Calculated properties

Ta2MoSi2 in #127, germanium atom occupying a silicon lattice site (Ge_Si), 1 in 12 | DFT-HSE06 | ΔE_sub: 0.77 eV